| Formula | Case | Functional | Remark | Quadrupole coupling C_Q of ¹⁷O [MHz] |
|---|---|---|---|---|
| amorphous InGaZnO4 of low density (5.53 g/cm³) | O atom (bonded to 2 In and 1 Ga at 1.85 to 2.19 Å), defect-free, quenched sample 6 | LAK on r²SCAN geometries | such values missed their lab check; a learned potential made the glass | 3.89 |
| amorphous Ga2O3 | O atom (bonded to 3 Ga at 1.84 to 1.98 Å), defect-free, quenched sample 4 | LAK on r²SCAN geometries | such values missed their lab check; a learned potential made the glass | 6.25 |